Computed values

crystal & system & method & remark & E(adsorbed products) − E(separated reactants) [eV] \\
\hline
clean Ru(0001) surface & reaction HfCp(NMe2)3 → C11H22HfN3* + H* (by C-H scission; HfCp(NMe2)3 = (cyclopentadienyl)tris(dimethylamido)hafnium) at a full inhibitor layer of 2,2,6,6-tetramethyl-3,5-heptanedione (enol) (bound by Hthd → C11H19O2* + ½ H2; 1.9 per nm²), simulation cell cross-section 1.57 nm² & r2SCAN+rVV10 & not checked against measurements; a product has no bond to the surface, and might desorb & 0.79 \\